Calculated properties

We ran PBEsol+DMFT at 600 K, paramagnetic on rhombohedral CdMnBr4 (space group R-3m, rhombohedral) and found that its largest equal-time local moment along one axis in DMFT is 4.88 μ_B, its largest persistent on-site moment along one axis in the paramagnetic DMFT solution is 4.9 μ_B and its calculated energy gap of the paramagnetic state from dynamical mean-field theory is 2.9 eV.